InAlO3 [R3m], +1.5% uniaxial strain along [11-20]
functional: PET-OMAD-S (machine-learned potential)
atomic volume: 11.0 Å³/atom

ZrSn [Cmcm]
functional: r2SCAN
atomic volume: 23.1 Å³/atom

In2AuPd [P-3m1, no. 164], -1.5% (0001) biaxial strain
functional: HSE06
atomic volume: 21.1 Å³/atom

Cu7Au [Fm-3m, no. 225]
functional: EAM (force field)
atomic volume: 12.5 Å³/atom